PET-OMat-S (machine-learned potential) predicts that Ni$_{2}$Pt$_{2}$Co$_{2}$FeMn (space group P4/mmm) ((001) biaxial strain, ε = -1.2%) has an energy relative to the unstrained cell of 2.579 meV/atom and a mean in-plane stress, positive in tension of -2.936 GPa.

HSE06 hybrid DFT predicts that SiGeC2 (space group P-6m2) (-0.75% biaxial strain in the (10-10) plane) (remark: doubtful: it includes the strain energy of another functional's geometry) has an energy relative to the unstrained cell of 0.843 meV/atom.

PBEsol+U predicts that Zn2SeTe (space group P3m1) (-1% biaxial strain in the (11-20) plane) has an energy relative to the unstrained cell of 1.772 meV/atom and a mean in-plane stress, positive in tension of -1.041 GPa.

DFT (PBEsol) gives CoFe$_{7}$ (space group Im$\bar{3}$m) ((001) biaxial strain, ε = -2.4%) (remark: doubtful) an energy relative to the unstrained cell of 12.97 meV/atom.

r2SCAN meta-GGA predicts that Cd$_{6}$Se$_{5}$Te (space group Cm) ((010) biaxial strain, ε = +1.5%) has an energy relative to the unstrained cell of 2.647 meV/atom and a mean in-plane stress, positive in tension of 1.058 GPa.

MACE-MPA-0 (machine-learned potential) predicts that TaCuS$_{3}$ (space group Pnma) ((001) biaxial strain, ε = +1.5%) has an energy relative to the unstrained cell of 2.731 meV/atom and a mean in-plane stress, positive in tension of 1.423 GPa.

DFT-LDA predicts that NaInS2 (space group R-3m) (+3% biaxial strain in the (0001) plane) has an energy relative to the unstrained cell of 13.53 meV/atom and a mean in-plane stress, positive in tension of 3.655 GPa.

GFN1-xTB (tight binding) predicts that PdCo$_{3}$Si$_{4}$ (space group R3) ((10$\bar{1}$0) biaxial strain, ε = -1%) has an energy relative to the unstrained cell of 1.729 meV/atom and a mean in-plane stress, positive in tension of -2.284 GPa.

PET-OMAD-S (machine-learned potential) predicts that Sn (space group Imma) ((001) biaxial strain, ε = -3%) (remark: doubtful) has an energy relative to the unstrained cell of 18.77 meV/atom and a mean in-plane stress, positive in tension of -3.827 GPa.

r2SCAN meta-GGA gives ordered Ta$_{0.5}$Nb$_{0.5}$As$_{0.5}$P$_{0.5}$ (space group Imm2) ((001) biaxial strain, ε = -1.5%) an energy relative to the unstrained cell of 8.717 meV/atom and a mean in-plane stress, positive in tension of -5.592 GPa.

MACE-MPA-0 (machine-learned potential) gives MnNbB$_{4}$ (space group Pmmm) (ε = +3% along [010], all other strain components zero) an energy relative to the unstrained cell of 7.304 meV/atom and a uniaxial stress, positive in tension of 9.122 GPa.

MACE-MPA-0 (machine-learned potential) gives EuCo2Al9 (space group P6/mmm) (+4.5% uniaxial strain along [1-100], other dimensions held) an energy relative to the unstrained cell of 13.96 meV/atom and a uniaxial stress, positive in tension of 5.500 GPa.

PET-MAD-S 1.6 (machine-learned potential) gives CsH$_{2}$PO$_{4}$ (space group P2$_{1}$/m) ((001) biaxial strain, ε = -0.75%) an energy relative to the unstrained cell of 0.327 meV/atom and a mean in-plane stress, positive in tension of -0.491 GPa.

PET-OMAD-S (machine-learned potential) predicts that monoclinic wolframite NbScO$_{4}$ ((001) biaxial strain, ε = +2%) has an energy relative to the unstrained cell of 7.962 meV/atom and a mean in-plane stress, positive in tension of 5.331 GPa.

DFT (PBE) gives a nanosheet of PdPtSe$_{2}$S$_{2}$ (+1.5% uniaxial strain along the shortest lattice vector) an energy relative to the unstrained cell of 1.722 meV/atom and a uniaxial stress, positive in tension of 0.787 N/m.

PET-OMAD-S (machine-learned potential) gives ordered Sc$_{0.8}$In$_{0.2}$N (space group R$\bar{3}$m) (+1.5% equibiaxial strain in (0001), other strain components zero) an energy relative to the unstrained cell of 7.962 meV/atom and a mean in-plane stress, positive in tension of 7.162 GPa.

DFT (PBEsol) gives AlGa$_{3}$In$_{2}$Sb$_{6}$ (space group Pmm2) ((100) biaxial strain, ε = +1.2%) (remark: doubtful) an energy relative to the unstrained cell of 2.433 meV/atom.

PET-OMat-S (machine-learned potential) predicts that Co$_{2}$OTe (space group P3m1) ([11$\bar{2}$0] axis strained uniaxially by +3.6%) (remark: doubtful: it relaxed to a cell whose proportions differ from the given one's by over 8%) has an energy relative to the unstrained cell of 2.653 meV/atom and a uniaxial stress, positive in tension of 1.363 GPa.

DFT (PBEsol) gives ordered Sn$_{0.5}$Ge$_{0.5}$O$_{2}$ (space group Cmmm) ((001) biaxial strain, ε = +0.5%) an energy relative to the unstrained cell of 0.431 meV/atom and a mean in-plane stress, positive in tension of 1.627 GPa.

MACE-MPA-0 (machine-learned potential) predicts that Zn$_{4}$CdMgO$_{6}$ (space group Cm) (applied [001]–[010] shear of +5.4%) has an energy relative to the unstrained cell of 3.753 meV/atom and a shear stress of 1.721 GPa.

MACE-MPA-0 (machine-learned potential) predicts that NiCo$_{3}$Si$_{8}$ (space group C2/m) ((001) biaxial strain, ε = +1%) has an energy relative to the unstrained cell of 1.927 meV/atom and a mean in-plane stress, positive in tension of 2.328 GPa.

MACE-MPA-0 (machine-learned potential) predicts that VTiO$_{4}$ (space group Cmmm) ((100) biaxial strain, ε = -2.4%) has an energy relative to the unstrained cell of 19.84 meV/atom and a mean in-plane stress, positive in tension of -13.16 GPa.

DFT (PBE) predicts that inverse spinel Mg2SnO4 (space group Imma) (+1.5% shear strain between [010] and [001]) has an energy relative to the unstrained cell of 0.794 meV/atom and a shear stress of 1.421 GPa.

GFN1-xTB (tight binding) gives ε-CoSi ((001) biaxial strain, ε = +0.5%) an energy relative to the unstrained cell of 0.608 meV/atom and a mean in-plane stress, positive in tension of 1.676 GPa.